1. NbTlRb₂S₄ (I4̄): r²SCAN+rVV10 shifted to the HSE06 gap n⊥c (λ = 589 nm) 2.49, n (E ∥ c, λ = 589 nm) 2.31
2. LuFrSe₂ (R3̄m): r²SCAN+rVV10 shifted to the HSE06 gap n⊥c (λ = 589 nm) 2.51, n (E ∥ c, λ = 589 nm) 2.47
3. Li3SrP2 (C2/m): r²SCAN shifted to the HSE06 gap refractive index for 589 nm light polarised at an angle of 3° to the a-axis 3.00, refractive index nb at 589 nm 3.04, index of refraction at 589 nm almost perpendicular to the ab-plane 3.21
4. La2MgMoO6 (P-1): r²SCAN+U shifted to the HSE06 gap index of refraction at 589 nm for light polarized 30° from the c-axis 2.22, refractive index for 589 nm light polarised at an angle of 22° to the a-axis 2.29, index of refraction at 589 nm along a principal axis tilted 26° from b 2.33
5. BeKP (Pnma): r²SCAN shifted to the HSE06 gap RI at 589 nm (along a) 2.32, refractive index nb at 589 nm 2.84, n (E ∥ c, λ = 589 nm) 2.47
6. VMnCa₂O₆ (P2₁/m): r²SCAN+U shifted to the HSE06 gap refractive index nb at 589 nm 2.74, index of refraction at 589 nm for light polarized 27° from the c-axis 2.82, refractive index for 589 nm light polarised at an angle of 24° to the a-axis 2.93
7. RbCuFe2Cl8 (C2/m): r²SCAN+U+rVV10 shifted to the HSE06 gap index of refraction at 589 nm for light polarized 13° from the c-axis 2.68, refractive index nb at 589 nm 3.69, refractive index for 589 nm light polarised at an angle of 23° to the a-axis 3.82
8. Na2BaPa2O7 (I4/mmm): r²SCAN shifted to the HSE06 gap with spin–orbit coupling n⊥c (λ = 589 nm) 1.89, n (E ∥ c, λ = 589 nm) 1.93
9. Sn₂BaO₃ (C2/c): r²SCAN shifted to the HSE06 gap index of refraction at 589 nm for light polarized 32° from the c-axis 2.48, refractive index for 589 nm light polarised at an angle of 32° to the a-axis 2.74, refractive index nb at 589 nm 2.75
10. C₇H₈O₃S (P2₁2₁2₁): r²SCAN+rVV10 shifted to the HSE06 gap RI at 589 nm (along a) 1.73, refractive index nb at 589 nm 1.92, n (E ∥ c, λ = 589 nm) 1.78
11. MnBaRbS₄ (P2₁/m): r²SCAN+rVV10 shifted to the HSE06 gap refractive index nb at 589 nm 2.34, refractive index for 589 nm light polarised at an angle of 30° to the a-axis 2.51, index of refraction at 589 nm for light polarized 11° from the c-axis 2.78
12. Pa2O4Te (R-3m): r²SCAN shifted to the HSE06 gap n⊥c (λ = 589 nm) 2.86, n (E ∥ c, λ = 589 nm) 3.77
13. Sn₂OBrF (Cmme): r²SCAN shifted to the HSE06 gap RI at 589 nm (along a) 2.52, refractive index nb at 589 nm 2.46, n (E ∥ c, λ = 589 nm) 2.50
14. LaAcH6 (R-3m): r²SCAN shifted to the HSE06 gap n⊥c (λ = 589 nm) 3.05, n (E ∥ c, λ = 589 nm) 3.09
15. MnCaLi₂I₆ (R3): r²SCAN+U+rVV10 shifted to the HSE06 gap n⊥c (λ = 589 nm) 2.10, n (E ∥ c, λ = 589 nm) 2.11
16. In₂Zn₃F₈ (C2/m): r²SCAN+rVV10 shifted to the HSE06 gap refractive index at 589 nm for light polarized almost perpendicular to the bc plane 1.73, index of refraction at 589 nm for light polarized 7° from the c-axis 1.85, refractive index nb at 589 nm 1.89
17. TiYCsSe₄ (P2₁/m): r²SCAN+rVV10 shifted to the HSE06 gap refractive index at 589 nm normal to the ab plane 2.53, refractive index nb at 589 nm 2.67, RI at 589 nm (along a) 2.73
18. C14H14ClNO4 (P-1): r²SCAN+rVV10 shifted to the HSE06 gap refractive index for 589 nm light polarised at an angle of 25° to the a-axis 1.56, n(589 nm, E nearly ⊥ ac) 1.95, index of refraction at 589 nm for light polarized 41° from the c-axis 2.23
19. TaLi₈O₆ (P1̄): r²SCAN shifted to the HSE06 gap index of refraction at 589 nm along a principal axis tilted 53° from b 1.91, index of refraction at 589 nm for light polarized 34° from the c-axis 1.99, refractive index for 589 nm light polarised at an angle of 25° to the a-axis 2.10
20. Mn₄Tb₂Ba₂O₁₁ (Ibam): r²SCAN+U shifted to the HSE06 gap RI at 589 nm (along a) 2.39, refractive index nb at 589 nm 2.30, n (E ∥ c, λ = 589 nm) 2.26
21. AlNa₃S₃ (P2₁/c): r²SCAN shifted to the HSE06 gap refractive index for 589 nm light polarised at an angle of 36° to the a-axis 1.95, index of refraction at 589 nm for light polarized 45° from the c-axis 1.99, refractive index nb at 589 nm 1.99
22. Al₂Mg₂SrN₄ (Cm): r²SCAN shifted to the HSE06 gap refractive index nb at 589 nm 2.16, index of refraction at 589 nm for light polarized 16° from the c-axis 2.21, refractive index for 589 nm light polarised at an angle of 28° to the a-axis 2.23
23. Cs2Zn3NpF12 (R-3m): r²SCAN shifted to the HSE06 gap n⊥c (λ = 589 nm) 1.49, n (E ∥ c, λ = 589 nm) 1.47
24. AlBa₃As₃ (Cmce): r²SCAN+rVV10 shifted to the HSE06 gap RI at 589 nm (along a) 3.42, refractive index nb at 589 nm 3.39, n (E ∥ c, λ = 589 nm) 3.36
25. C4H16CaCl2N8O4 (P21/c): r²SCAN+rVV10 shifted to the HSE06 gap refractive index at 589 nm normal to the ab plane 1.58, RI at 589 nm (along a) 1.63, refractive index nb at 589 nm 1.66
26. VCoFrF₆ (C2/m): r²SCAN+U shifted to the HSE06 gap n (E ∥ c, λ = 589 nm) 1.54, refractive index at 589 nm normal to the bc plane 1.56, refractive index nb at 589 nm 1.57
27. Ba₂YNbO₆ (BYNO) (I4/m): r²SCAN shifted to the HSE06 gap n⊥c (λ = 589 nm) 2.10, n (E ∥ c, λ = 589 nm) 2.11
28. ZnCdSe₂ (I4̄2d): r²SCAN+rVV10 shifted to the HSE06 gap n⊥c (λ = 589 nm) 2.77, n (E ∥ c, λ = 589 nm) 2.74
29. V2CoRhGe2 (Pm): r²SCAN shifted to the HSE06 gap refractive index nb at 589 nm 7.39, refractive index for 589 nm light polarised at an angle of 12° to the a-axis 7.49, index of refraction at 589 nm for light polarized 22° from the c-axis 7.86
30. ZnTl₃Br₅ (I4/mcm): r²SCAN shifted to the HSE06 gap with spin–orbit coupling n⊥c (λ = 589 nm) 2.35, n (E ∥ c, λ = 589 nm) 2.29
31. ReBaO₄F (C2/m): r²SCAN shifted to the HSE06 gap refractive index for 589 nm light polarised at an angle of 21° to the a-axis 1.75, refractive index nb at 589 nm 1.75, index of refraction at 589 nm for light polarized 29° from the c-axis 1.78
32. TaGaPbO₅ (C2/c): r²SCAN shifted to the HSE06 gap index of refraction at 589 nm for light polarized 17° from the c-axis 2.16, refractive index nb at 589 nm 2.20, refractive index for 589 nm light polarised at an angle of 41° to the a-axis 2.23